amorphous SiO₂ with an orthorhombic Hf₀.₅Zr₀.₅O₂(100) overlayer, Zr atom (bonded to 7 O at 2.03 to 2.37 Å; 6.3 Å into the orthorhombic Hf0.5Zr0.5O2 from the interface) in a stack; PBEsol ΔSCF on HSE06 geometries (remark: atoms' shifts narrowly missed their lab check; one small model of the interface; the alloy is an ordered stand-in); Zr 3d XPS chemical shift referenced to the mean line in the interior of the orthorhombic Hf₀.₅Zr₀.₅O₂: -0.01 eV; initial-state part of the Zr 3d shift (relative to the mean line inside the orthorhombic Hf0.5Zr0.5O2): -0.02 eV; final-state (screening) part of the Zr 3d shift (relative to the mean line inside the orthorhombic Hf0.5Zr0.5O2): 0.01 eV
amorphous ZrO₂ on an amorphous Al₂O₃ substrate, Zr atom (bonded to 6 O at 1.97 to 2.25 Å; 6.0 Å into the amorphous ZrO2 from the interface) in a stack; HSE06 ΔSCF (remark: atoms' shifts narrowly missed their lab check; one small model of the interface); Zr 3d binding energy shift relative to the average inside the amorphous ZrO₂: -0.15 eV
monoclinic ZrO2 [P21/c], interstitial O, charge -2, atom: Zr with 8 O at 2.06 to 2.39 Å, 2.1 Å from the defect; HSE06 ΔSCF on r2SCAN geometries (remark: such values missed their lab check, which had only other elements); ΔBE(Zr 3d) vs. defect-free bulk: -0.63 eV
ordered Hf₀.₅Zr₀.₅O₂ [Pc, no. 7], C atom occupying an O lattice site adjacent to a H interstitial defect, polar orthorhombic phase, Hf and Zr in alternate (001) planes, charge +1, on the O site with 2 Zr at 2.04 to 2.16 Å and 1 Hf at 2.13 Å, atom: Zr with 6 O at 2.03 to 2.27 Å and 1 C at 2.12 Å, 2.1 Å from the defect; r2SCAN ΔSCF (remark: such values missed their lab check, which had only other elements); ΔBE(Zr 3d) vs. defect-free bulk: -0.80 eV; Zr 3d initial-state CLS vs. defect-free bulk: -0.64 eV; ΔEB(Zr 3d) due to final-state effects (vs. the pristine host): -0.16 eV